Simulation summary

crystal; system; theory; remark; rise of the departing fragment (at 136.3 fs) [Å]; rise of the departing fragment (at 174.91 fs) [Å]; rise of the departing fragment (at 212.19 fs) [Å]; rise of the departing fragment (at 255.49 fs) [Å]; rise of the departing fragment (at 302.3 fs) [Å]; rise of the departing fragment (at 355.9 fs) [Å]
hydroxylated monoclinic HfO2(001), with 7.6 bridging OH per nm², then modified (OH replaced by F: 0.9 per nm²); recoil ejection of HfF from the surface, collective outward surface-normal recoil of 17.99 eV on HfF with its co-shared ligands, 5 Hf-O and 1 F-Hf substrate bonds, Hf 1.75 Å below the highest atom, 1.06 nm² cell, 0 K, one trajectory, ejecta = kicked atoms and ligands that came along, less those that separated; r2SCAN molecular dynamics; may be off, as the trajectory didn't conserve energy well; 3.50; 4.00; 4.51; 5.00; 5.50; 6.01